Simulation summary

1. glassy MgSiO3, reaction Mg-O + NH3 → Mg-NH2 + H-O of one molecule with one Mg-O bond, at one 1.97 Å bond picked for a low transition state, with the attacked Mg bonded to 4 O, and the leaving O to 1 Si and 2 Mg at angles of 91° and 141° to the bond, before the molecule comes: r2SCAN+rVV10 (remark: a learned potential made the glass) net Bader charge of the magnesium atom under attack 1.70 e, net Bader charge on the departing O -1.64 e